First-principles data

Crystal & Symmetry & Case & Method & Result \\
\hline
La2Rh4GaSi3 & P-4m2 & - & r2SCAN meta-GGA & imaginary part of the interband dielectric function at 3 eV 12; imaginary part of the interband dielectric function at 5 eV 8.1 \\
CeIn2GaBr6 & P2_1/c & - & r²SCAN+U & In-site V_zz 1.92 ×10²¹ V/m²; In-site field-gradient asymmetry parameter 0.04; magnitude of C_Q(In) 35.9 MHz; highest-frequency In NQR line 5.99 MHz; Ga-site V_zz 0.85 ×10²¹ V/m²; Ga-site field-gradient asymmetry parameter 0.39 \\
C13H18N6O & P-1 & - & r²SCAN+rVV10 & V/N 9 A^3/atom \\
Li2SnI6 & P-31m & - & r²SCAN+rVV10 & minimum Sn–I interatomic distance 2.88 Å; minimum Li–I interatomic distance 2.95 Å \\
Sr2AgAu3 & Cm & - & r2SCAN meta-GGA & average net Bader charge per Sr atom 1.43 e; average net Bader charge per Ag atom -0.37 e; average net Bader charge per Au atom -0.83 e \\
VPd6In & P4/mmm & - & r2SCAN meta-GGA & enthalpy of formation -0.4 eV/atom \\
TlCu2SnBr8 & P-1 & - & r²SCAN+rVV10 & minimum Cu–Br interatomic distance 2.37 Å; minimum Sn–Br interatomic distance 2.57 Å; minimum Tl–Br interatomic distance 3.33 Å \\
AlPSe2S2 & P1 & - & HSE06 hybrid DFT & theoretical smallest valence-to-conduction band separation at the same k-point 3.07 eV; theoretical band gap with SOC 2.59 eV \\
CoInF5 & C2/c & - & r²SCAN+U & minimum Co–F interatomic distance 1.99 Å; minimum In–F interatomic distance 2.02 Å \\
HgB4O6F2 & P-1 & - & r2SCAN meta-GGA & enthalpy of formation -2.4 eV/atom \\
Rb2US2Br2 & I4/mmm & - & r²SCAN+rVV10 & electron effective mass m_n* (density of states) 6.0 m_e; effective conduction band density of states (300 K) 3.7e+20 cm⁻³; energy separation to the next conduction band of the same spin 0.11 eV; hole effective mass 6.3 m_e; hole density-of-states effective mass 5.6 m_e; effective valence band density of states (300 K) 3.3e+20 cm⁻³ \\
La2CoGaBi & P4/mmm & - & r²SCAN+rVV10 & elastic stiffness C11 83.0 GPa; elastic stiffness C12 60.2 GPa; elastic stiffness C13 38.0 GPa; elastic stiffness C33 183 GPa; elastic stiffness C44 35.8 GPa; elastic stiffness C66 26.2 GPa \\
Rh4IrPt7 & P-3m1 & - & r2SCAN meta-GGA & plasma frequency ω_p 7.00 eV; root mean square (RMS) electron velocity on the Fermi surface 4.05 ×10⁵ m/s; ρλ 4.63 ×10⁻¹⁶ Ω m²; ħω_p,min 6.17 eV; maximum Drude plasma frequency 7.38 eV; resistivity–mean free path product along the best axis 4.10 ×10⁻¹⁶ Ω m² \\
Sc2ZnAl3 & R-3m & - & r2SCAN meta-GGA & elastic stiffness C11 192 GPa; elastic stiffness C12 41.9 GPa; elastic stiffness C13 44.9 GPa; elastic stiffness C33 196 GPa; elastic stiffness C44 71.3 GPa; elastic stiffness C14 -5.2 GPa \\
CaPd5Si & P4/mmm & - & r2SCAN meta-GGA & V/N 16 A^3/atom \\
Tc3Ru & P6_3/mmc & 99Ru Mössbauer spectroscopy & r2SCAN meta-GGA & Ru isomer shift δ (vs. Ru metal) 0.09 mm/s; quadrupole coupling eQV_zz at the Ru site -0.05 mm/s; Ru-site V_zz -0.59 ×10²¹ V/m²; Ru-site field-gradient asymmetry parameter 0.00 \\
BaTi6O11 & Cmc2_1 & - & r²SCAN+U & electron effective mass m_n* (density of states) 2.7 m_e; effective conduction band density of states (300 K) 1.1e+20 cm⁻³; energy separation to the next conduction band of the same spin 0.07 eV; hole effective mass 9.5 m_e; hole density-of-states effective mass 9.3 m_e; effective valence band density of states (300 K) 7.1e+20 cm⁻³ \\
AgCu2GeS4 & I-42m & - & r2SCAN meta-GGA & DOS at the Fermi level 0.77 per eV per atom \\
Bi2Po2Se & R-3m & - & r²SCAN+rVV10 & conduction-band effective mass parallel to the ab plane 0.063 m_e; c-axis electron effective mass 0.062 m_e \\
CsAgCoCl4 & P2_1/m & - & HSE06 hybrid DFT & theoretical smallest valence-to-conduction band separation at the same k-point 4.09 eV \\
RbNa2VCl6 & R3 & - & r²SCAN+U+rVV10 & enthalpy of formation -1.9 eV/atom \\
BaPdGaAl & R3m & - & r2SCAN meta-GGA & imaginary part of the interband dielectric function at 0.5 eV 59; imaginary part of the interband dielectric function at 0.75 eV 32; imaginary part of the interband dielectric function at 1 eV 17; imaginary part of the interband dielectric function at 1.25 eV 12; imaginary part of the interband dielectric function at 1.5 eV 8.5; imaginary part of the interband dielectric function at 2 eV 6.5 \\
AgCu2TiS4 & I-42m & - & HSE06 hybrid DFT & theoretical VBM–CBM gap 0.0 eV \\
Ba3(UO2)2(As2O7)(AsO4)2 & C2/c & - & r2SCAN meta-GGA & U-site V_zz 90.3 ×10²¹ V/m²; U-site field-gradient asymmetry parameter 0.37 \\
Fr2SnS4 & C2/m & - & r²SCAN+rVV10 & theoretical VBM–CBM gap 2.3 eV \\
SrFeOSe & Cmc2_1 & - & r2SCAN meta-GGA & AFM–PM transition temperature T_N 221 K; mean-field estimate of the ordering temperature 572 K; θ_CW -445 K; energy span of the magnon dispersion 82 meV; spin-wave velocity along the fastest direction 30 km s⁻¹; slowest magnon speed 7.0 km s⁻¹ \\
Ba2Hf3Se8 & C2/m & - & HSE06 hybrid DFT & theoretical smallest valence-to-conduction band separation at the same k-point 2.07 eV; theoretical band gap with SOC 1.94 eV; theoretical E_g^dir (with SOC) 1.96 eV \\
Ba3(SH)4S & P-3m1 & - & r²SCAN+rVV10 shifted to the HSE06 gap & photon energy hν at the 1 per micron onset of direct absorption 4.02 eV; theoretical offset of the absorption onset above the band gap 0.18 eV; photon energy hν at the 10 per micron onset of direct absorption 4.12 eV; α_dir(589 nm) 0.00 per μm; maximum theoretical PV efficiency for a 0.5-micrometer-thick absorber (direct absorption only) 0.0 % \\
Tutton salt Tl2Zn(SO4)2·6H2O & - & - & r2SCAN meta-GGA & electron band mass 0.97 m_e \\
Cd(SH)Cl & Pmn2_1 & - & r2SCAN meta-GGA & theoretical VBM–CBM gap 2.3 eV \\
C14H22N2Sn & Cmcm & - & r²SCAN+rVV10 & N-site V_zz 5.92 ×10²¹ V/m²; N-site field-gradient asymmetry parameter 0.84; magnitude of C_Q(N) 2.92 MHz; highest-frequency N NQR line 2.81 MHz; Sn-site V_zz -38.0 ×10²¹ V/m²; Sn-site field-gradient asymmetry parameter 0.48 \\
Li2CaNiH8 & P-3m1 & - & r²SCAN shifted to the HSE06 gap & theoretical offset of the absorption onset above the band gap 2.18 eV; photon energy hν at the 10 per micron onset of direct absorption 3.74 eV; α_dir(589 nm) 0.00 per μm; maximum theoretical PV efficiency for a 0.5-micrometer-thick absorber (direct absorption only) 0.8 % \\